Computed values

* magnesium monoxide, interstitial Mn diffusion, path: the lowest for long-range travel, charge +2: HSE06 (remark: a rival form or path lies close; the supercell may bias an open shell's anisotropy; not checked against measurements) strain derivative of the migration barrier for biaxial strain in the (001) plane (tensile positive), minimum over orientations -307 meV/%, dE_m/dε for in-plane biaxial strain, (001) plane (ε > 0 in tension, max. over orientations) 148 meV/%, minimum strain derivative of the migration barrier over orientations, uniaxial stress along [110] (tensile strain positive) -156 meV/%, maximum strain derivative of the migration barrier over orientations, uniaxial stress along [110] (tensile strain positive) 71 meV/%